DFT results

| formula | symmetry | case | measured | method | remark | work function φ [eV] |
|---|---|---|---|---|---|---|
| HfTiNbN3 | Imm2 | (010) surface, 8.7 Å film | - | DFT-r2SCAN | - | 2.71 |
| C54 TiSi2 | Fddd | (100) surface, 4.7 Å film | TiSi2 (Fddd): work function = 3.95 eV | DFT (LDA) | - | 4.16 |
| Zr₃S₄Se₂ | - | neutral Vac_Zr (site 2 of 2) in a sheet, 27-atom simulation cell | - | DFT (LDA) | - | 6.57 |
| Mo-Fe-Ga compound MoFeGa | I4mm, tetragonal | (100) slab, film thickness 7.1 Å | - | revPBE | doubtful | 3.47 |